| Formula | Symmetry | Case | Theory | Remark | Result |
|---|---|---|---|---|---|
| AlGeTe3 | - | 2D form | r2SCAN | - | electronic density of states near the Fermi level (within about 0.4 eV) 0.393 states/eV per atom |
| Ga2VZr6 | P-62m | (10-10) surface plane, film 6.5 angstroms in thickness | HSE06 | - | calculated band gap Eg 0.00 eV |
| La2PtCuGe4 | Amm2 | (010) surface, 10.9 Å film | N12 | doubtful: it includes the strain energy of another functional's geometry | surface energy γ 1.19 J m⁻² |
| Ta2Pt | I4/mmm | (110) surface, 9.9 Å film | TM | doubtful: it includes the strain energy of another functional's geometry | surface energy γ 3.22 J m⁻² |
| Al2Ga3Sr3 | P21/m | neutral V_Ga defect (9-fold site), 32-atom supercell | r2SCAN+SOC | - | electronic density of states near the Fermi level (within about 0.4 eV) 0.358 states/eV per atom |
| Cd5S3Se2 | Cm | P_S defect (site 1 of 2), 1 of 9 replaced | PBEsol | - | ΔE_sub 2.24 eV |
| In3N2As | P3m1 | Sn_As defect (site 2 of 2), 1 of 6 replaced | r2SCAN | - | calculated gap between the highest occupied and lowest unoccupied levels 0.000 eV |
| AlRu4Ti2Hf | Pmmm | - | r2SCAN | - | average distance between Ti and its 8 nearest neighbours 2.678 Å |